{"formula": "Al", "sg": "Fm-3m", "case": "vacancy-mediated Os diffusion, substitutional on the Al site, paired with V_Al", "xc": "r²SCAN", "transition-state osmium magnetic moment [μB]": 0, "transition-state relaxation volume [Å3]": -3.7, "minimum Os-Al distance at the transition state [Å]": 2.43}